DFT results

a free-standing (001) film of 2 cation layers cut from α-PbO2-type (Pbcn) SnO2, indexed on a 4.7 × 5.7 × 5.2 Å cell, bare by r²SCAN+rVV10 (remark: not checked against measurements; the film left that phase as it relaxed, and what it became depends on the search) → half the slab's total excess 2D stress along the 4.72 Å lattice vector (tensile positive) 2.23 N/m, half the slab's total excess 2D stress perpendicular to the 4.72 Å lattice vector (tensile positive) 2.62 N/m, unsigned excess shear stress τ per film face along the cell's 4.72 Å side 0.00 N/m